{"compound": "Cu2AlBS4", "space_group": "I-4, No. 82", "method": "GGA-PBE", "ΔEf [eV/atom]": -0.57}
{"compound": "KNbF6 (potassium hexafluoroniobate)", "space_group": "Fm-3m, No. 225", "method": "GGA-PBE", "net spin moment [μ_B/atom]": 0.00}
{"compound": "ThSiSe", "space_group": "I4/mmm", "method": "r²SCAN", "ΔEf [eV/atom]": -1.35}
{"compound": "B7O4", "space_group": "P-3m1", "method": "r²SCAN+rVV10", "atomic volume [Å^3/atom]": 9.1}
{"compound": "NaLi3Pt2Bi2", "space_group": "R3m, No. 160", "method": "r²SCAN", "ΔEf [eV/atom]": -0.49}
{"compound": "Cu3VTe4 (copper vanadium telluride)", "space_group": "Fmm2, No. 42", "method": "HSE", "calculated bandgap [eV]": 0.84}
{"compound": "LaCuSnS3", "space_group": "Cmcm, No. 63", "method": "GGA-PBEsol", "ΔEf [eV/atom]": -1.12}
{"compound": "Zn3Se3·8H2O", "space_group": "P21", "method": "r²SCAN+rVV10", "net spin moment [μ_B/atom]": 0.00}
{"compound": "H3PO2", "space_group": "Cmc21, No. 36", "method": "r²SCAN+D4", "net spin moment [μ_B/atom]": 0.00}
{"compound": "LuRu3SiB", "space_group": "P6/mmm", "method": "r²SCAN", "net spin moment [μ_B/atom]": 0.00}
{"compound": "Ba5HTe2F7", "space_group": "P1", "method": "HSE", "calculated bandgap [eV]": 2.15}
{"compound": "BaMg5Sb4", "space_group": "Pmmn", "system": "no spin", "method": "r²SCAN+rVV10", "density [g cm⁻³]": 4.15, "crystal binding energy relative to isolated atoms [eV/atom]": 2.94}